First-principles data

| formula | symmetry | system | functional | remark | ¹⁷O quadrupolar coupling constant C<sub>Q</sub> [MHz] | net spin within the atom's Voronoi cell [electrons] |
|---|---|---|---|---|---|---|
| quartz (SiO<sub>2</sub>) | P3<sub>2</sub>21 | Mg<sub>Si</sub>–B<sub>Si</sub>, charge 0, spin 1/2, about C1 symmetry, nucleus: O with 1 O at 1.33 Å and 1 Si at 1.72 Å, 1.33 Å from the atom with the most spin | r²SCAN on HSE06 geometries | - | -13.7 | 0.334 |
| monoclinic HfO<sub>2</sub> | - | Cr<sub>Hf</sub>, charge +2, spin 1, about C1 symmetry, nucleus: O with 3 Hf at 2.15 to 2.20 Å and 1 O at 2.38 Å, 2.96 Å from the atom with the most spin | r²SCAN on HSE06 geometries | a lower, rearranged state exists | -11.0 | 0.700 |